With HSEsol, we obtain for hexagonal In₂Ta₄N₃ (space group P-6m2) a heat of formation of -0.9 eV/atom.
Calculations on rhombohedral Ba₅Ru₂O₉I₂ (space group R3m) with HSE06 yield a calculated Eg^dir of 2.83 eV.